DFT results

1. α-quartz SiO2 (P3221), interstitial Ag, charge +1: r2SCAN mean QTAIM charge q(O) of 2 atoms 2.2 Å from the centre of the defect -1.58 e, atoms-in-molecules (AIM) charge of one oxygen atom 2.5 Å from the defect's center -1.61 e, mean QTAIM charge q(O) of 3 atoms 2.6 Å from the centre of the defect -1.61 e, mean QTAIM charge q(Si) of 4 atoms 2.9 Å from the centre of the defect 3.23 e, atoms-in-molecules (AIM) charge of one oxygen atom 3.2 Å from the defect's center -1.61 e, mean QTAIM charge q(Si) of 2 atoms 3.3 Å from the centre of the defect 3.23 e